First-principles data

Calculations on the etch step (*Si)2(*SiF)SiF + H2O(g) → (*Si)2(*SiF)Si(OH) + HF(g) (H2O replacing F) on Si(100)(2×1) with two F atoms per dimer (one on each Si) (1.18 nm² cell) with rev-vdW-DF2//r2SCAN+rVV10 (remark: r2SCAN+rVV10 missed its lab check on barriers) yield an activation barrier relative to the adsorbed reactants of 1.03 eV, a transition-state energy relative to the separated reactants of 0.49 eV and a reverse barrier height measured from the adsorbed product state of 0.72 eV.

With r2SCAN + dilute-defect thermodynamics, we obtain for NiSi (Pnma) (0.2 at.% excess Si) (remark: this method missed its lab check on diffusion in compounds; a lower path may exist) an E<sub>a</sub>,eff for V_Ni-mediated diffusion along [001] at 300 °C (formation + migration) of 2.67 eV, an apparent c-axis diffusion activation energy at 300 °C, Ni antisite–vacancy complex mechanism, formation plus migration of 8.49 eV, an apparent c-axis diffusion activation energy at 300 °C, Si antisite–vacancy complex mechanism, formation plus migration of 2.23 eV and an effective activation energy for divacancy-mediated diffusion along the c axis at 300 °C (formation + migration) of 3.51 eV.

With DD-PBE0, we obtain for a-In-Ga-Zn-O (In:Ga:Zn = 1:1:2) containing an H_i defect (162-atom sample no. 2, Fermi level at the conduction band minimum, against ½H2) (remark: a learned potential made the glass; not checked against measurements; includes a lasting rearrangement of the glass) a formation energy of a hydroxyl with two nearby trapped electrons at the most stable site in charge state -1 of -0.97 eV.

Calculations on Hg<sub>2</sub>Ca (P6/mmm) (r2SCAN structure) with HSE06 yield a ρ₀λ product along a (constant mean free path approximation) of 16.4 ×10⁻¹⁶ Ω m², a product of bulk resistivity and electron mean free path for current along c, with constant mean free path of 13.4 ×10⁻¹⁶ Ω m² and a ρλ product (constant mean free path, from the direction-averaged conductivity) of 15.3 ×10⁻¹⁶ Ω m².